[HSE06] La₂Cu₂Ga (C2/m), Au substitutional on Cu (Au(Cu)), 1-in-14 replacement (remark: doubtful: it includes the strain energy of another functional's geometry): substitution energy = -1.03 eV
[rev-vdW-DF2] Y₂Co₃Ge (R3̄m), Zr substitutional on Y (Zr(Y)), 1-in-8 replacement (remark: doubtful: it includes the strain energy of another functional's geometry): substitution energy = -0.15 eV
[r2SCAN] Sr2NiWO6 (I4/m), Zn substituting for Ni, 1 in 4: substitution energy = -0.71 eV
[r2SCAN] YRuPdSi₂ (I4̄m2), Ga substitutional on Si (Ga(Si)), 1-in-10 replacement: substitution energy = 0.59 eV
[LDA] CSiO4 (P21), Ga substituting for C, 1 in 4 (remark: doubtful: it includes the strain energy of another functional's geometry): substitution energy = -0.33 eV
[r2SCAN] Zr₆FeAs₂ (P31m), Si substitutional on As (Si(As)), 1-in-6 replacement: substitution energy = 1.01 eV
[MS-B86bl] Pd3Tl2Se2 (R-3m), Te substituting for Se, 1 in 8 (remark: doubtful: it includes the strain energy of another functional's geometry): substitution energy = 0.09 eV
[optB88-vdW] ordered Hf₁.₅Zr₀.₅Co (Pmc2₁), Au substitutional on Co (Au(Co)) (next to 5 Hf and 2 Zr), 1-in-8 replacement (remark: doubtful: it includes the strain energy of another functional's geometry): substitution energy = 0.19 eV
[SevenNet-0 (machine-learned potential)] MgMoN2 (P63/mmc), Ga substituting for Mg, 1 in 8: substitution energy = 2.27 eV
[r2SCAN] MgCu₄In (F4̄3m), Fe substitutional on Cu (Fe(Cu)), 1-in-16 replacement: substitution energy = 0.76 eV
[PET-MAD-S 1.6 (machine-learned potential)] Sr₂Au₃Ga₄Bi (C222), Zn substitutional on Au (Zn(Au)) (5-fold site), 1-in-9 replacement: substitution energy = 0.69 eV
[r2SCAN] Zn₇S₄Se₃ (R3), Br substitutional on Se (Br(Se)), 1-in-6 replacement: substitution energy = 1.98 eV